Simulation summary

When Al on In's site with added F near the interface of amorphous HfO2 on amorphous In2O3 (6.7 Å into the amorphous In2O3 from interface 1) is calculated with DFT-r2SCAN (remark: one site in one model; includes a wider rearrangement of the stack; not checked against measurements), the passivation reaction energy (negative if exothermic) exchanging atoms with F2 molecules (Fermi level at mid-gap of amorphous In2O3) is -2.49 eV and the passivation reaction energy (negative if exothermic) from HF, releasing 1/2 H2 (Fermi level at mid-gap of amorphous In2O3) is 0.33 eV.
When a regular Si-Si bond with added 2 F near the interface of SiO2 on Si0.5Ge0.5(001) strained to Si (1.6 Å into the Si0.5Ge0.5 from interface 1) is calculated with HISS (remark: one site in one model; its depth differs with its charge; not checked against measurements), the passivation reaction energy (negative if exothermic) exchanging atoms with F2 molecules (Fermi level at mid-gap of Si0.5Ge0.5) is -8.23 eV and the passivation reaction energy (negative if exothermic) from 2 HF, releasing H2 (Fermi level at mid-gap of Si0.5Ge0.5) is -2.15 eV.
We ran DFT-r2SCAN on an N dangling bond (backed by two Al and one Ga) with added F near the interface of SiO2 on the polar faces of Al0.25Ga0.75N (1.0 Å into the Al0.25Ga0.75N from interface 2, the N face, (000-1), of Al0.25Ga0.75N against SiO2) (remark: one site in one model; the site was built around H, so may be tight; a lower structure may be missing; the passivant doesn't stay bonded at the defect; the defect moves or rebonds away from this site; not checked against measurements) and found that its passivation reaction energy (negative if exothermic) exchanging atoms with F2 molecules (Fermi level at mid-gap of Al0.25Ga0.75N) is -1.28 eV and its passivation reaction energy (negative if exothermic) from HF, releasing 1/2 H2 (Fermi level at mid-gap of Al0.25Ga0.75N) is 1.54 eV.
We ran HSE06+D3(BJ) on the V_O + 2F defect close to the a-HfO2/1L-WS2 interface (depth in a-HfO2 = 1.1 Å, relative to interface 1) (remark: one site in one model; the defect moves or rebonds away from this site; a lower structure may be missing; not checked against measurements) and found that its passivation reaction energy (negative if exothermic) exchanging atoms with F2 molecules (Fermi level at mid-gap of monolayer WS2) is -6.99 eV and its passivation reaction energy (negative if exothermic) from 2 HF, releasing H2 (Fermi level at mid-gap of monolayer WS2) is -1.18 eV.
We ran DFT-HSE06 on an oxygen vacancy with F added, close to the interface between Al2O3 and As-terminated In0.5Ga0.5As(001) (2.8 Å into amorphous Al2O3 from interface 1, the upper As-terminated In0.5Ga0.5As(001) face against Al2O3) (remark: one site in one model; not checked against measurements) and found that its passivation reaction energy (negative if exothermic) exchanging atoms with F2 molecules (Fermi level at mid-gap of In0.5Ga0.5As) is -5.11 eV and its passivation reaction energy (negative if exothermic) from HF, releasing 1/2 H2 (Fermi level at mid-gap of In0.5Ga0.5As) is -2.20 eV.
When a nitrogen dangling bond with three Ga neighbours plus an added F atom, near the interface of an Al2SiO5 on GaN(0001) stack (d = 1.2 Å into GaN, interface 2: N-polar GaN(000-1)/Al2SiO5) is calculated with DFT-r2SCAN (remark: one site in one model; the site was built around H, so may be tight; a lower structure may be missing; the passivant doesn't stay bonded at the defect; the defect moves or rebonds away from this site; its depth differs with its charge; not checked against measurements), the passivation reaction energy (negative if exothermic) exchanging atoms with F2 molecules (Fermi level at mid-gap of GaN) is -3.19 eV and the passivation reaction energy (negative if exothermic) from HF, releasing 1/2 H2 (Fermi level at mid-gap of GaN) is -0.37 eV.
When a nitrogen dangling bond with three Ga neighbours plus an added F atom, near the interface of a HfO2 on GaN(0001) stack (d = 1.2 Å into GaN, interface 2: N-polar GaN(000-1)/HfO2) is calculated with DFT-HSE06 (remark: one site in one model; the site was built around H, so may be tight; a lower structure may be missing; the passivant doesn't stay bonded at the defect; the defect moves or rebonds away from this site; its depth differs with its charge; not checked against measurements), the passivation reaction energy (negative if exothermic) exchanging atoms with F2 molecules (Fermi level at mid-gap of GaN) is -2.15 eV and the passivation reaction energy (negative if exothermic) from HF, releasing 1/2 H2 (Fermi level at mid-gap of GaN) is 0.75 eV.
When an O vacancy with added F near the interface of nitrided SiO2 on the polar faces of 4H-SiC (0.9 Å from interface 1 on the nitrided amorphous SiO2 side, Si face (0001) of 4H-SiC) is calculated with DFT-r2SCAN (remark: one site in one model; not checked against measurements), the passivation reaction energy (negative if exothermic) exchanging atoms with F2 molecules (Fermi level at mid-gap of 4H-SiC) is -4.38 eV and the passivation reaction energy (negative if exothermic) from HF, releasing 1/2 H2 (Fermi level at mid-gap of 4H-SiC) is -1.57 eV.
When an O vacancy with added 2 F near the interface of amorphous HfO2 on monolayer MoS2 (1.1 Å into the amorphous HfO2 from interface 1) is calculated with r2SCAN+rVV10 (remark: one site in one model; the defect moves or rebonds away from this site; a lower structure may be missing; not checked against measurements), the passivation reaction energy (negative if exothermic) exchanging atoms with F2 molecules (Fermi level at mid-gap of monolayer MoS2) is -6.89 eV and the passivation reaction energy (negative if exothermic) from 2 HF, releasing H2 (Fermi level at mid-gap of monolayer MoS2) is -1.26 eV.
We ran DFT-HSE06 on an O vacancy with added F near the interface of Al2O3 on As-terminated GaAs(001) (1.8 Å into the amorphous Al2O3 from interface 1, the upper As-terminated (001) face of GaAs against Al2O3) (remark: one site in one model; includes a wider rearrangement of the stack; its depth differs with its charge; not checked against measurements) and found that its passivation reaction energy (negative if exothermic) exchanging atoms with F2 molecules (Fermi level at mid-gap of GaAs) is -4.56 eV and its passivation reaction energy (negative if exothermic) from HF, releasing 1/2 H2 (Fermi level at mid-gap of GaAs) is -1.65 eV.
We ran HISS on a Ga dangling bond with three N back-bonds plus an added F atom near the interface between Si3N4 and the polar faces of GaN (d = 0.6 Å into GaN, interface 1: Ga-polar GaN(0001)/Si3N4) (remark: one site in one model; the site was built around H, so may be tight; a lower structure may be missing; the passivant also bonds to other atoms; not checked against measurements) and found that its passivation reaction energy (negative if exothermic) exchanging atoms with F2 molecules (Fermi level at mid-gap of GaN) is -4.57 eV and its passivation reaction energy (negative if exothermic) from HF, releasing 1/2 H2 (Fermi level at mid-gap of GaN) is -1.53 eV.